Computed values

compound	symmetry	system	theory	work function [eV]
Pr5GeSi2	I4/mcm	(001) surface, ending in Ge over 2 Pr	r²SCAN	4.15
Yb₄As₃(110) surface	I4̄3d	terminated by YbAs over 2 Yb	r²SCAN+rVV10	3.27
Ba₂Nb₁₅O₃₂(101̄1) surface	R3̄	terminated by half a plane of O over NbO₃	r²SCAN	4.65
Sc₄NiPt₂Zn(112̄0) surface	R3̄m	terminated by Sc₄NiPt₂Zn over Sc₄NiPt₂Zn	r²SCAN	3.65
Y7Rh3	P63mc	(0001) surface, ending in half a plane of Y over 3 Rh	r²SCAN	3.08
Fe₂Se₃S(001) surface	Pm	terminated by Se over Fe and Se	r²SCAN	4.99
austenitic Ni₂MnGa(111) surface	-	terminated by Mn over Ni	r²SCAN	3.75
HfZrAs₂Te₂(010) surface	Imm2	terminated by As over HfZrTe₂	r²SCAN	5.00
Nb₅MoSn₂(101) surface	P4̄m2	terminated by 2 Nb over 2 Nb and NbMo	r²SCAN	3.68
Mg₃HfRh₄(100) surface	P4/mmm	terminated by MgHfRh₂ over Mg₂Rh₂	r²SCAN	4.32
SrAu₆In₄(101̄0) surface	P6̄	terminated by Au over In, In, Au, Au and Sr	r²SCAN	4.19
FeCo₃Ga₂(001) surface	P4/mmm	terminated by Ga over Co and Ga	r²SCAN	3.77